Computed values

We ran OFR2 on Al2B2P3As in P3m1 and found that its E_form is -0.2 eV/atom.